Computed values

1. tetragonal SeTaTi (P4/nmm): vdW-DF-cx atomic volume 17.9 Å3/atom
2. orthorhombic CdMg₂S₃ (Fdd2): DFT (r2SCAN) atomic volume 23.5 Å3/atom